Computed values

Task: estimate the DFT-r2SCAN result for an O atom (bonded to 3 Ga; 3.64 Å from the defect) at interstitial H (charge +1; as a hydroxyl; nearest metals Zn at 2.5 Å, Ga at 2.5 Å, In at 2.6 Å, In at 3.4 Å and In at 3.4 Å) in amorphous form of InGaZnO4 (remark: such values missed their lab check; a learned potential made the glass).
Answer: quadrupole coupling C_Q of ¹⁷O 4.83 MHz and field-gradient asymmetry η 0.38